Calculated properties

initially bare α-MoO3(010), after adsorbing 10.8 HF per nm², 1.29 nm² cell | r²SCAN+rVV10 (remark: a rebuilt layer, which a real surface needn't reach; from a provisional projection; the slab may be too thin) | ⟨ICOHP⟩ of F–Mo bonds, added F bound to 1 Mo: -5.86 eV | mean fluorine–molybdenum bond order (ICOBI) for added fluorine bound to 1 Mo: 0.76